DFT results

amorphous Hf51Ti28Si14La7 oxide by r2SCAN+rVV10 (remark: a learned potential made the glass) => density 6.737 g/cm³, Young's modulus 119.911 GPa, mean coordination of the cations 5.905, mean bond length 2.049 Å, formation energy -3.501 eV/atom
amorphous Si81Na11B8 oxide by r2SCAN+rVV10 (remark: a learned potential made the glass) => density 2.249 g/cm³, Young's modulus 56.829 GPa, mean coordination of the cations 4.065, mean bond length 1.725 Å, formation energy -2.892 eV/atom
amorphous In54Sn46 oxide by r2SCAN+rVV10 (remark: a learned potential made the glass) => density 6.731 g/cm³, Young's modulus 115.097 GPa, mean coordination of the cations 5.793, mean bond length 2.119 Å, formation energy -1.772 eV/atom
amorphous Y0.29Hf0.28Al0.25La0.18O1.64 by r2SCAN+rVV10 (remark: a learned potential made the glass) => density 6.21 g/cm³
amorphous Al69Si26B5 oxide by r2SCAN+rVV10 (remark: a learned potential made the glass) => density 2.84 g/cm³
amorphous Al0.5Sr0.38La0.12O1.31 by r2SCAN+rVV10 (remark: a learned potential made the glass) => density 4.080 g/cm³, Young's modulus 78.084 GPa, mean coordination of the cations 5.317, mean bond length 2.266 Å, formation energy -3.288 eV/atom
amorphous Zn0.51Sn0.28Ga0.21O1.38 by r2SCAN+rVV10 (remark: a learned potential made the glass) => density 5.909 g/cm³, Young's modulus 112.694 GPa, mean coordination of the cations 4.871, mean bond length 2.006 Å, formation energy -1.729 eV/atom
amorphous Si0.12Te0.88 by r2SCAN+rVV10 (remark: a learned potential made the glass) => density 5.26 g/cm³
amorphous Si78Al22 oxynitride with 60% N by r2SCAN+rVV10 (remark: a learned potential made the glass) => density 2.899 g/cm³, Young's modulus 178.016 GPa, mean coordination of the cations 4.029, mean bond length 1.735 Å, formation energy -1.797 eV/atom
amorphous Al0.51Si0.21Li0.16Zn0.12O1.39 by r2SCAN+rVV10 (remark: a learned potential made the glass) => density 3.006 g/cm³, Young's modulus 104.331 GPa, mean coordination of the cations 4.171, mean bond length 1.815 Å, formation energy -2.902 eV/atom
amorphous Si89Zr11 oxynitride with 40% N by r2SCAN+rVV10 (remark: a learned potential made the glass) => density 2.98 g/cm³
amorphous Bi0.53Ti0.3Si0.17O1.74 by r2SCAN+rVV10 (remark: a learned potential made the glass) => density 6.527 g/cm³, Young's modulus 65.416 GPa, mean coordination of the cations 5.233, mean bond length 2.112 Å, formation energy -2.301 eV/atom
amorphous Sn0.64Ga0.36O1.82 by r2SCAN+rVV10 (remark: a learned potential made the glass) => density 6.189 g/cm³, Young's modulus 128.632 GPa, mean coordination of the cations 5.472, mean bond length 2.017 Å, formation energy -1.823 eV/atom
amorphous Ge36Te39S25 by r2SCAN+rVV10 (remark: a learned potential made the glass) => density 4.55 g/cm³
amorphous Al0.37Si0.26La0.22Y0.15O1.63 by r2SCAN+rVV10 (remark: a learned potential made the glass) => density 4.101 g/cm³, Young's modulus 90.740 GPa, mean coordination of the cations 5.066, mean bond length 2.071 Å, formation energy -3.397 eV/atom
amorphous Ge0.31Sb0.18Te0.34Se0.17 by r2SCAN+rVV10 (remark: a learned potential made the glass) => density 5.488 g/cm³, Young's modulus 25.515 GPa, mean coordination 2.887, mean bond length 2.718 Å, formation energy -0.008 eV/atom